ScGe (001) surface (#141), 10.0 Å slab / HISS / electron work function 2.80 eV
MgB2, (10-11) slab, thickness ≈ 11 Å, Al substituted for the outermost Mg / DFT-PBEsol / electron work function 4.43 eV
NiTi2As (100) surface (#11), 9.3 Å slab / SCAN+rVV10 / electron work function 4.24 eV
CuScMg2 (100) surface (#139), 8.9 Å slab / DFT-PBEsol / electron work function 3.50 eV